[r²SCAN shifted to the HSE06 gap] KNa3MoO5 (C2/m): refractive index at 589 nm (along b) = 1.79, refractive index at 589 nm (perpendicular to the ab plane) = 1.81, refractive index at 589 nm (along a) = 1.98